Simulation summary

MnNa₅O₄ [#31], spins alternating (001) planes
functional: DFT (PBE)
a: 7.835 Å
cell length b: 6.052 Å
c-axis length: 5.860 Å
mass density: 2.796 g/cc
mean nearest-neighbour (NN) spacing: 2.110 Å

GeBiSb₃Te₇ [#156]
functional: rev-vdW-DF2
a: 4.327 Å
c-axis length: 23.67 Å
mass density: 6.664 g/cc
mean nearest-neighbour (NN) spacing: 3.043 Å

TaW [Cmmm], +2.4% biaxial strain in the (001) plane
functional: DFT (PBEsol)
a: 3.281 Å
cell length b: 4.673 Å
c-axis length: 4.405 Å
mass density: 17.94 g/cc
mean nearest-neighbour (NN) spacing: 2.746 Å
minimum first-shell coordination distance d_min of Ta: 2.746 Å

SnInCu₂Au₂ [#107]
functional: DFT (r2SCAN)
a: 4.025 Å
c-axis length: 13.26 Å
mass density: 11.66 g/cc
mean nearest-neighbour (NN) spacing: 2.692 Å

Zr₃Si₃N₈ [#146]
functional: DFT (r2SCAN)
a: 9.243 Å
c-axis length: 6.717 Å
mass density: 4.712 g/cc
mean nearest-neighbour (NN) spacing: 1.802 Å

MnS [#166], +1.2% biaxial strain in the (0001) plane
functional: DFT (PBEsol)
a: 3.622 Å
c-axis length: 8.555 Å
mass density: 4.459 g/cc
mean nearest-neighbour (NN) spacing: 2.531 Å
minimum first-shell coordination distance d_min of S: 2.531 Å
longest S–X distance (X = first-shell neighbor): 2.531 Å
observed: unstrained MnS (Fm-3m): density 4 g/cm³ (green form)

AsSI [#62], -1% biaxial strain in the (001) plane
functional: r²SCAN+D3(BJ)
a: 8.422 Å
cell length b: 3.820 Å
c-axis length: 10.11 Å
mass density: 4.778 g/cc
mean nearest-neighbour (NN) spacing: 2.486 Å
minimum first-shell coordination distance d_min of As: 2.266 Å

ordered SnPtS₃.₅Se₀.₅ [#8], +1.5% uniaxial strain along [100]
functional: r²SCAN+D3(BJ)
a: 13.37 Å
cell length b: 3.613 Å
c-axis length: 12.47 Å
mass density: 5.888 g/cc
mean nearest-neighbour (NN) spacing: 2.452 Å
minimum first-shell coordination distance d_min of Pt: 2.387 Å

VTiSi₂ [#71]
functional: DFT (PBEsol)
a: 3.416 Å
cell length b: 4.223 Å
c-axis length: 7.437 Å
mass density: 4.797 g/cc
mean nearest-neighbour (NN) spacing: 2.518 Å
minimum first-shell coordination distance d_min of Ti: 2.539 Å

MoHfN₂ [#12]
functional: DFT (PBEsol)
a: 12.46 Å
cell length b: 2.985 Å
c-axis length: 7.642 Å
mass density: 11.70 g/cc
mean nearest-neighbour (NN) spacing: 2.185 Å
conventional unit cell angle β: 115.0 deg

ordered Sr₀.₅Ca₀.₅S [#166]
functional: DFT (LDA)
a: 4.061 Å
c-axis length: 19.91 Å
mass density: 3.359 g/cc
mean nearest-neighbour (NN) spacing: 2.847 Å

Ga₂AsBr [#160], -1% biaxial strain in the (0001) plane
functional: rev-vdW-DF2
a: 4.004 Å
c-axis length: 24.10 Å
mass density: 4.381 g/cc
mean nearest-neighbour (NN) spacing: 2.554 Å
minimum first-shell coordination distance d_min of Br: 2.754 Å
longest Br–X distance (X = first-shell neighbor): 2.754 Å

ordered Mg₀.₅Cd₀.₅SnO₃ [#146], at 2.5 GPa
functional: DFT (PBEsol)
a: 5.377 Å
c-axis length: 14.29 Å
mass density: 6.545 g/cc
mean nearest-neighbour (NN) spacing: 2.062 Å
minimum first-shell coordination distance d_min of O: 2.040 Å
longest O–X distance (X = first-shell neighbor): 2.190 Å

SnSi₄CGe₄ [#8]
functional: DFT (PBEsol)
a: 12.81 Å
cell length b: 3.782 Å
c-axis length: 9.382 Å
mass density: 4.478 g/cc
mean nearest-neighbour (NN) spacing: 2.238 Å
conventional unit cell angle β: 119.5 deg

Ge₃C [#156], -0.8% uniaxial strain along [11-20]
functional: DFT (PBEsol)
a: 3.613 Å
c-axis length: 12.12 Å
mass density: 5.607 g/cc
mean nearest-neighbour (NN) spacing: 2.142 Å
minimum first-shell coordination distance d_min of C: 1.992 Å
longest C–X distance (X = first-shell neighbor): 2.168 Å

Ni₂H [#166], +0.5% uniaxial strain along [0001]
functional: DFT (PBE)
a: 2.558 Å
c-axis length: 12.63 Å
mass density: 8.243 g/cc
mean nearest-neighbour (NN) spacing: 1.833 Å
minimum first-shell coordination distance d_min of H: 1.833 Å
longest H–X distance (X = first-shell neighbor): 1.833 Å